Computed values

Crystal, Case, Functional, Remark, Segregation energy relative to a substitutional site in bulk RuAl (negative = favorable segregation) [eV]
"RuAl (CsCl prototype), Σ5 (310)[001] symmetric tilt GB, W on Ru site", "on a Ru site at a distance of 1.7 Å from the grain boundary plane, 1 solute atom per 0.84 nm² of boundary", r2SCAN meta-GGA, not checked against measurements, -0.22